Mo3S3Br (R-3): theory against experiment

Band gap: calculated: optB86b-vdW 0.00 eV; DFT (r2SCAN) 0.00 eV; hybrid DFT (HSE06) 0.00 eV; r2SCAN+rVV10 0.00 eV | expt.: 0 eV (PbMo6S8 type, a metal, no gap)